{"formula": "Zr0.51Al0.28Si0.21 glass", "xc": "DFT (r2SCAN)", "remark": "a learned potential made the glass; not converged", "S(300 K) [μV/K]": -1.8}
{"formula": "amorphous Zr0.72Ta0.28O2.14", "xc": "DFT (r2SCAN)", "remark": "a learned potential made the glass", "static dielectric constant": 22.469}